the cesium beryllium uranium fluoride CsBe2UF8 [R32, No. 155] was studied in r²SCAN+U shifted to the HSE06 gap, where its RI (long-wavelength limit) equals 1.46, its electronic part of the relative permittivity (εel) equals 2.15, its n(589 nm) equals 1.48, its Δn (long-wavelength limit) equals 0.009, its Δn at 589 nm equals 0.012 and its Abbe number equals 43. Within r²SCAN+rVV10 shifted to the HSE06 gap, neptunium pentafluoride [C2/c, No. 15] is found to have a RI (long-wavelength limit) of 1.61, an electronic part of the relative permittivity (εel) of 2.58, a n(589 nm) of 1.62, a Δn (long-wavelength limit) of 0.133, a Δn at 589 nm of 0.136 and an Abbe number of 45. the lithium aluminum sulfide Li5AlS4 [Pmmn, No. 59] was studied in r²SCAN shifted to the HSE06 gap, where its RI (long-wavelength limit) equals 1.95, its electronic part of the relative permittivity (εel) equals 3.79, its n(589 nm) equals 2.00, its Δn (long-wavelength limit) equals 0.033, its Δn at 589 nm equals 0.038 and its Abbe number equals 27. Within r²SCAN+U shifted to the HSE06 gap, the magnesium zinc iron oxide Mg30ZnFeO32 [P4/mmm, No. 123] is found to have a RI (long-wavelength limit) of 1.73, an electronic part of the relative permittivity (εel) of 3.01, a n(589 nm) of 1.75, a Δn (long-wavelength limit) of 0.004, a Δn at 589 nm of 0.005 and an Abbe number of 55. the potassium calcium uranium telluride K2CaUTe4 [P2/m, No. 10] was studied in r²SCAN+rVV10 shifted to the HSE06 gap, where its RI (long-wavelength limit) equals 2.35, its electronic part of the relative permittivity (εel) equals 5.53, its n(589 nm) equals 2.59, its Δn (long-wavelength limit) equals 0.181, its Δn at 589 nm equals 0.326 and its direct absorption onset at α = 1 μm⁻¹ equals 2.18 eV. S1 Se2 [C2, No. 5] was studied in r²SCAN+rVV10 shifted to the HSE06 gap, where its RI (long-wavelength limit) equals 2.84, its electronic part of the relative permittivity (εel) equals 8.07, its n(589 nm) equals 3.29, its Δn (long-wavelength limit) equals 0.675, its Δn at 589 nm equals 0.827 and its direct absorption onset at α = 1 μm⁻¹ equals 2.26 eV. Y2H2TeSe [P-3m1] was studied in r²SCAN shifted to the HSE06 gap, where its RI (long-wavelength limit) equals 2.86, its electronic part of the relative permittivity (εel) equals 8.19, its n(589 nm) equals 3.15, its Δn (long-wavelength limit) equals 0.062, its Δn at 589 nm equals 0.062 and its direct absorption onset at α = 1 μm⁻¹ equals 2.49 eV. Within r²SCAN shifted to the HSE06 gap, the thallium palladium fluoride TlPd2F5 [Imma, No. 74] is found to have a RI (long-wavelength limit) of 1.88, an electronic part of the relative permittivity (εel) of 3.54, a n(589 nm) of 1.96, a Δn (long-wavelength limit) of 0.081, a Δn at 589 nm of 0.090 and a direct absorption onset at α = 1 μm⁻¹ of 2.68 eV. the titanium manganese rhodium silicide TiMnRhSi [F-43m, No. 216] was studied in r²SCAN shifted to the HSE06 gap, where its RI (long-wavelength limit) equals 4.47, its electronic part of the relative permittivity (εel) equals 20.0, its n(589 nm) equals 5.63, its direct absorption onset at α = 1 μm⁻¹ equals 1.78 eV, its calculated E_onset − Eg equals 0.43 eV and its direct absorption onset at α = 10 μm⁻¹ equals 2.21 eV. Within r²SCAN shifted to the HSE06 gap, the strontium lead oxide Sr4PbO6 [R-3c, No. 167] is found to have a RI (long-wavelength limit) of 1.95, an electronic part of the relative permittivity (εel) of 3.78, a n(589 nm) of 2.00, a Δn (long-wavelength limit) of 0.017, a Δn at 589 nm of 0.014 and an Abbe number of 24. Au2 In2 S3 Se1 [C2, No. 5] was studied in r²SCAN+rVV10 shifted to the HSE06 gap, where its RI (long-wavelength limit) equals 2.79, its electronic part of the relative permittivity (εel) equals 7.77, its n(589 nm) equals 3.26, its Δn (long-wavelength limit) equals 0.387, its Δn at 589 nm equals 0.622 and its direct absorption onset at α = 1 μm⁻¹ equals 1.83 eV. Within r²SCAN shifted to the HSE06 gap, the sodium lithium niobium nitride NaLi2Nb3N6 [C2/m, No. 12] is found to have a RI (long-wavelength limit) of 3.02, an electronic part of the relative permittivity (εel) of 9.10, a n(589 nm) of 3.65, a Δn (long-wavelength limit) of 0.759, a Δn at 589 nm of 1.321 and a direct absorption onset at α = 1 μm⁻¹ of 2.18 eV. Within r²SCAN shifted to the HSE06 gap with spin–orbit coupling, I2 O2 Pb2 Zn1 [C2/m, No. 12] is found to have a RI (long-wavelength limit) of 2.53, an electronic part of the relative permittivity (εel) of 6.38, a n(589 nm) of 2.73, a Δn (long-wavelength limit) of 0.285, a Δn at 589 nm of 0.401 and an Abbe number of 8.7. Within r²SCAN+U shifted to the HSE06 gap, beta-CsCoO2 is found to have a RI (long-wavelength limit) of 1.96, an electronic part of the relative permittivity (εel) of 3.85, a n(589 nm) of 2.07, a Δn (long-wavelength limit) of 0.204, a Δn at 589 nm of 0.296 and an Abbe number of 9.2. Within r²SCAN shifted to the HSE06 gap, Cl3 F3 In2 Np1 [Amm2, No. 38] is found to have a RI (long-wavelength limit) of 2.20, an electronic part of the relative permittivity (εel) of 4.82, a n(589 nm) of 2.12, a Δn (long-wavelength limit) of 0.166, a Δn at 589 nm of 0.401 and a direct absorption onset at α = 1 μm⁻¹ of 1.20 eV. BaFeO4 [Pnma] was studied in r²SCAN+U shifted to the HSE06 gap, where its RI (long-wavelength limit) equals 2.12, its electronic part of the relative permittivity (εel) equals 4.48, its n(589 nm) equals 2.23, its Δn (long-wavelength limit) equals 0.076, its Δn at 589 nm equals 0.084 and its Abbe number equals 12.